First-principles data

C12H11Cl3CoN6 [P-1]
functional: RS-DDH
net magnetic moment μ: 0.1 μ_B/atom